DFT results

compound & space group & system & functional & number of unpaired electrons per defect of charge +1 & number of unpaired electrons per defect of charge 0 & number of unpaired electrons per defect of charge -1 \\
\hline
Ga$_{2}$Si$_{2}$O$_{7}$ & P2$_{1}$/c & Sn substituting for Ga & r2SCAN with HSE06 band edges & 0.00 & 1 & 0.00 \\